Simulation summary

Within HSE06, molybdenum ad-atom on a free-standing single sheet of hexagonal BN (remark: not checked against measurements) is found to have a formation energy of the neutral defect relative to bulk bcc Mo of 5.25 eV.
Within ωB97M(2)//PBE0-D3(BJ), the gas-phase reaction Ti(NMe2)4(NH3) → Ti(NMe2)4 + NH3 (remark: not checked against measurements; a ligand is only loosely held) is found to have a bond dissociation energy at 298 K (as an enthalpy) of 12.7 kJ/mol.
Within r²SCAN+rVV10, rutile-structured TiO$_{2}$ ((110) film strained 50% of the way to the lattice of WO2, space group Imma) (remark: not checked against measurements) is found to have an oxygen character of the valence-band-edge states of 0.94, a titanium character of the valence-band-edge states of 0.06, a Ti character of the CBM of 0.94 and an O character of the CBM of 0.06.
Within r²SCAN, the fcc iridium (001) junction containing 6.8 nitrogen atoms per square nanometre at the interface (stack given from the bottom upwards, close-packed rows aligned) (remark: an idealized interface) is found to have a mean Bader net charge q of the N atoms in the interfacial layer of -0.92 e and a minimum N-Ir distance of 1.93 Å.